Calculated properties

crystal, case, theory, remark, harmonic vibrational frequency of the guest's highest mode with the glass atoms frozen [1/cm], 2nd highest harmonic vibrational wavenumber of the guest in the rigid glass [1/cm], 3rd highest harmonic normal-mode frequency of the gas species with the glass network fixed [1/cm], 4th highest harmonic normal-mode frequency of the gas species with the glass network fixed [1/cm], 5th highest harmonic normal-mode frequency of the gas species with the glass network fixed [1/cm], 6th highest harmonic normal-mode frequency of the gas species with the glass network fixed [1/cm]
SiO2 in non-crystalline form, "one H2O molecule, at rest in the deepest energy well of a single cell, centered 2.82 Å from the closest atom of the undisturbed matrix, with a closest contact of 2.39 Å between H and O", r2SCAN+rVV10, a learned potential made the glass, 3860, 3750, 1600, 330, 250, 230